GGA-PBEsol predicts that Nb (Im-3m) (shear plane (110), shear direction [1-11], remaining stresses zero) has a true shear stress (at 10.5% shear strain) of 4.00 GPa, a true shear stress (at 14% shear strain) of 5.69 GPa, a true shear stress (at 17.5% shear strain) of 7.06 GPa, a true shear stress (at 21% shear strain) of 7.72 GPa, a true shear stress (at 22.8% shear strain) of 7.69 GPa and a true shear stress (at 24.5% shear strain) of 7.28 GPa.

HSE gives an aluminum interstitial defect in LiNbO3-type LiTaO3 (remark: the guest may have taken a host atom's site; this charge state isn't settled) a distance from the Al atom to its nearest neighbour, O (charge +3) of 1.89 Å and a distance from the Al atom to its nearest neighbour, O (charge +2) of 1.88 Å.

r2SCAN with HSE06 band edges predicts that a silver interstitial defect in AlN (best-case growth conditions for incorporation, μ_Ag = 0 eV with the elemental standard state as zero) (remark: a lower state may be missing; an unsure finite-size correction; not checked against measurements) has a formation energy with Fermi level at valence band top (charge +2) of 4.33 eV.

harmonic transition-state theory on rev-vdW-DF2 gives the reaction NH3* + O* → NH2* + OH* on Mo(110) precovered with 8.0 O per nm² (1.12 nm² cell) (remark: this method missed its lab check on clean surfaces' barriers) a log10 of the forward rate constant in s⁻¹ (200 °C, per site at unit coverages) of 2.9, a log10 of the forward rate constant in s⁻¹ (300 °C, per site at unit coverages) of 4.6, a log10 of the forward rate constant in s⁻¹ (400 °C, per site at unit coverages) of 5.8 and a log10 of the backward rate constant in s⁻¹ (300 °C, per site at unit coverages) of 7.3.

CCSD(T)//PBE0-D3(BJ) predicts that the gas-phase reaction AlMe2Cl(AsH3) → AlMe2Cl + AsH3 has a bond dissociation enthalpy at 298 K of 35.8 kJ/mol.

ωB97X-D3(BJ) gives gaseous RuO3F2⁻ (doublet, anion of: difluorotrioxoruthenium) a highest Hirshfeld spin population on one O atom of 0.48 and a Hirshfeld spin population on each F atom of 0.01.

rev-vdW-DF2 predicts that an adsorbate layer of SiH3 on Si-terminated C54-type TiSi2(111) (lateral cell area: 1.36 nm²) has a work function (0.7 per nm²) of 4.53 eV, a mean Bader charge per adsorbate (0.7 per nm²) of -0.10 e, a work function (2.9 per nm²) of 4.33 eV, a mean Bader charge per adsorbate (2.9 per nm²) of -0.18 e, a work function (4.4 per nm²) of 4.72 eV and a mean Bader charge per adsorbate (4.4 per nm²) of -0.17 e.

ωB97X-D3(BJ) gives the activated complex through which Pt(CH2CHCH2)2 and SiH2Cl2 exchange ligands in the gas phase to form Pt(CH2CHCH2)Cl and SiH2ClCH2CHCH2 (step 1 of 2 on the singlet surface) a magnitude of the imaginary frequency of 110 cm-1, a Pt-Si distance (additional bond between the two reactants) of 2.69 Å, a Pt-Si Mayer bond order (additional bond between the two reactants) of 0.36 and a total Hirshfeld charge on the first reactant's atoms of 0.28 e.

r2SCAN on HSE06 geometries predicts that a hydrogen interstitial defect in 4H-SiC (4H polytype, charge 0, spin 1/2, about C3v symmetry, nucleus: Si with 4 C at 1.88 to 1.89 Å, 3.95 Å from the atom with the most spin, mean of 3 alike) (remark: this charge is never the stable one) has a net spin on the atom (in its Voronoi cell) of 0.018 electrons.

CCSD(T)//ωB97X-D3(BJ) predicts that the MoO2Br + Br⁺ + 2e⁻ channel in the electron ionization of gas-phase MoO2Br2 (remark: not checked against measurements; some of this molecule's thresholds have a large triples correction) has a thermochemical threshold energy at 0 K of 15.25 eV.

HSE06 on r2SCAN geometries predicts that the (111) ISF in GaSb (F-43m) (ε_∥ = −2% (biaxial, in-plane, tension positive)) has a step in an electron's potential energy across the fault (going towards the cation face) of -0.023 eV.

LAK + Boltzmann transport with a constant mean free path predicts that YPtSi (Pnma) (structure optimized with r2SCAN, axes chosen so that c > a > b) (remark: not checked against measurements) has a transverse orbital magnetoresistance Δρ/ρ (averaged over three axes, with field times mean free path at 100 T nm) of 2.5 %, a transverse orbital magnetoresistance Δρ/ρ (averaged over three axes, with field times mean free path at 1000 T nm) of 54 %, a longitudinal orbital magnetoresistance Δρ/ρ (averaged over three axes, with field times mean free path at 100 T nm) of 1.5 % and a longitudinal orbital magnetoresistance Δρ/ρ (averaged over three axes, with field times mean free path at 1000 T nm) of 25 %.

HSE06-D3(BJ)//r2SCAN+rVV10 gives the reaction [C4H9O3P]H* + HfCp2Me2 → [C4H9O3P]Hf(C5H5)2Me* + CH4 (HfCp2Me2 = bis(cyclopentadienyl)dimethylhafnium) at a full inhibitor layer of butylphosphonic acid (bound by BuPO3H2 + OH* → PC4H10O3* + H2O; 3.4 per nm²) on a-SiO2 slab with 4.1 surface OH per nm² (slab cell with a surface area of 1.45 nm²) (remark: not checked against measurements; one patch of a glass that a learned potential made; the slab has a lower form) a transition-state energy (relative to the separated reactants) of -0.12 eV, an activation barrier (from the adsorbed state) of 0.74 eV, a reaction energy (from the separated reactants to the adsorbed products) of -1.97 eV and a reaction energy (from the separated reactants to the separated products) of -2.13 eV.

r²SCAN predicts that an O atom (bonded to 1 In, 1 Ga and 1 Zn at 1.80 to 2.13 Å) in amorphous InGaZnO4 quenched at 270 K/ps (defect-free quenched configuration #6) (remark: such values missed their lab check; a learned potential made the glass) has a quadrupole coupling C_Q of ¹⁷O of 4.36 MHz and a field-gradient asymmetry η of 0.07.

BEEF-vdW on rev-vdW-DF2 geometries gives an ordered monolayer of the thiol C6H5F9S (R-SH → RS* + ½ H2, R = 1H,1H,2H,2H-perfluorohexyl) on (111) face of bare copper (Γ = 2.6 molecules nm⁻², 1/cell) (remark: this kind of calculation missed its lab check; without the metal adatoms that real thiolates bind; such changes were mostly too negative) a change in work function on coating of 0.38 eV.

ωB97X-D3(BJ) predicts that gaseous C2H5Cl⁻ (doublet, in loosely held pieces, anion of: chloroethane) has a zero-point energy of 1.641 eV, a lowest harmonic wavenumber of 57 cm-1 and a highest harmonic wavenumber of 3242 cm-1.

r2SCAN with semicore states predicts that a Zn atom (bonded to 4 O at 1.98 to 2.15 Å) in amorphous In-Zn oxide (In:Zn = 1:3) (defect-free, quenched sample 1) (remark: such values missed their lab check; a learned potential made the glass) has a quadrupole coupling C_Q of ⁶⁷Zn of 18.1 MHz.

PBE0-D3(BJ)//ωB97X-D3(BJ) gives the gas-phase dissociative ionization e⁻ + MeOH → OCH3 + H⁺ + 2 e⁻ (parent molecule: methanol) a thermochemical threshold energy at 0 K of 17.83 eV.

r²SCAN gives an O atom (bonded to 1 In, 1 Ga and 1 Zn; 3.53 Å from the defect) at an O vacancy holding one H (charge -1; as H on metal; the missing O was bonded to 2 In and 1 Ga; nearest metals Ga at 1.8 Å, In at 2.2 Å, In at 2.2 Å, Ga at 3.4 Å and In at 3.5 Å) in non-crystalline In–Ga–Zn oxide with [In]:[Ga]:[Zn] = 2:3:1 (remark: such values missed their lab check; a learned potential made the glass; it may ionize in a larger cell; metals trap two of the electrons, and in HSE06 such forms are almost never as stable as charge +1; includes a lasting rearrangement of the glass; the sign means little, as η is near 1) a quadrupole coupling C_Q of ¹⁷O of 3.86 MHz and a field-gradient asymmetry η of 0.93.

PBE0-D3(BJ)//ωB97X-D3(BJ) gives the gas-phase dissociative ionization e⁻ + Mo(tBu)F5 → MoF5 + tBu⁺ + 2 e⁻ (remark: not checked against measurements) a thermochemical threshold energy at 0 K of 7.60 eV.

r2SCAN+rVV10 predicts that the TiN(100) surface carrying 1.4 adsorbed fluorine atoms per nm², with no adsorbates beforehand (A = 0.71 nm² per surface cell) has a mean Bader charge before the modification (surface Ti bonded to 1 F of the added atoms) of 1.84 e, a mean Bader charge after the modification (surface Ti bonded to 1 F of the added atoms) of 2.07 e, a mean length of the intact back bonds to N before the modification (surface Ti bonded to 1 F of the added atoms) of 2.092 Å and a mean length of the intact back bonds to N after the modification (surface Ti bonded to 1 F of the added atoms) of 2.161 Å.

rev-vdW-DF2 predicts that the reaction TaCp(CO)4(g) + 2 SiCl4(g) + 13/2 H2(g) → TaSi2(s) + 5/2 C2H4(g) + 4 CO(g) + 8 HCl(g) (remark: this method missed its lab check, putting depositions too far uphill) has an electronic reaction energy of 8.44 eV, a reaction free energy with each gas at 1 bar (200 °C) of 4.49 eV, a reaction free energy with each gas at 1 bar (300 °C) of 3.64 eV and a reaction free energy with each gas at 1 bar (400 °C) of 2.82 eV.

HSE gives CuS2 (Pnnm) (remark: not checked against measurements) a product ρλ of resistivity and mean free path (constant mean free path, along a) of 9.63 ×10⁻¹⁶ Ω m², a product ρλ of resistivity and mean free path (constant mean free path, along b) of 14.9 ×10⁻¹⁶ Ω m², a product ρλ of resistivity and mean free path (constant mean free path, along c) of 13.3 ×10⁻¹⁶ Ω m² and a product ρλ of resistivity and mean free path (constant mean free path, averaged over directions) of 12.2 ×10⁻¹⁶ Ω m².

ωB97M-V gives the gas-phase reaction GeH3(nPr) → GeH4 + propene (remark: not checked against measurements) an activation enthalpy at 298 K (one step) of 335.9 kJ/mol, a Gibbs energy of activation at 298 K and 1 bar (one step) of 336 kJ/mol, a Gibbs energy of activation at 500 K and 1 bar (one step) of 336 kJ/mol, a Gibbs energy of activation at 700 K and 1 bar (one step) of 336 kJ/mol and an activation entropy at 298 K and 1 bar (one step) of 0 J/(mol K).

HSE06-D3(BJ)//r2SCAN+rVV10 predicts that the reaction Ru(tmm)(CO)3 → Ru(tmm)(CO)2* + CO (Ru(tmm)(CO)3 = tricarbonyl(trimethylenemethane)ruthenium) at a full inhibitor layer of benzenethiol (bound by PhSH + NH2* → C6H5S* + NH3; 3.4 per nm²), less one molecule per cell, on a-Si3N4 with an areal density of 4.3 per nm² for NH2 and 4.3 per nm² for NH (slab cell with a surface area of 1.16 nm²) (remark: not checked against measurements; its edge-sharing tetrahedra may be unusually reactive; one patch of a glass that a learned potential made; the slab has a lower form) has a reaction energy (from the separated reactants to the adsorbed products) of 0.96 eV and a reaction energy (from the separated reactants to the separated products) of 1.13 eV.

r2SCAN+rVV10 gives NMe3 adsorbed on hydroxylated monoclinic HfO2(-111), with 2.3 terminal OH and 2.3 bridging OH per nm² (coverage 0.76 per nm², intact) (remark: not checked against measurements) an adsorption energy (negative if bound) of -1.42 eV.

RPBE + defect scattering theory predicts that a missing rhodium atom in RhSi (P213) (remark: not checked against measurements; only the initial slope, as a whole at.% may add far less) has a residual resistivity in the dilute limit of 97.0 μΩ cm per at.%.

PBE0-D3(BJ)//ωB97X-D3(BJ) gives the product complex of the gas-phase abstraction TiCpCl3 + SiH3 → TiCpCl2 + SiH3Cl (2S+1 = 2) (remark: not checked against measurements) an enthalpy at 298 K relative to the separated reactants of -130.6 kJ/mol.

transition-state theory on optB88-vdW//r2SCAN+rVV10 gives MoO2Cl2 adsorbed on a full inhibitor layer of (diethylamino)trimethylsilane (bound by SiMe3(NEt2) + H* → SiC3H9* + C4H11N; 2.7 per nm²), less one molecule per cell, on a-Al2O3 slab with 7.2 surface OH per nm² (1.11 nm² periodic slab, gas held at 10 Pa) (remark: not checked against measurements; one patch of a glass that a learned potential made; the slab has a lower form; with estimated vibrations) a log10 of the equilibrium fractional coverage by the intact molecule, ignoring reactions (400 °C) of -4.7.

r²SCAN predicts that the O interstitial at the Σ9 [1-10](114) symmetrical tilt boundary in bcc W (oxygen at an areal density of one atom per 0.21 nm² of interface, tensile loading normal to the interface at 0 K, transverse lattice held constant, 34-site bicrystal with a minimum width of 4.5 Å and interfaces 13 Å apart, strain based on the impurity-free bicrystal's length) (remark: not fully relaxed) has a radius of the largest void, to the nearest nucleus (at 15% strain) of 2.7 Å and a largest lateral slip between neighbouring atoms (at 15% strain) of 2.1 Å.

PBE0-D3(BJ)//ωB97X-D3(BJ) predicts that the gas-phase dissociative ionization e⁻ + Ir(acac)3 → Ir(acac)2⁺ + acac + 2 e⁻ (acac: acetylacetonato) (remark: not checked against measurements; an electronic state is unsure) has a thermochemical threshold energy at 0 K of 10.01 eV.

LDA gives wurtzite AlN co-doped with Mg (8.33% of cation sites) and Ti (8.33% of cation sites) ((0001) monodomain film, in-plane biaxial strain -1%, a single quasi-random Al40Mg4Ti4N48 configuration) (remark: the same calculation in r2SCAN+rVV10 missed its lab check) a piezoelectric constant d33,f of a clamped film (along its normal) of 5.42 pm/V.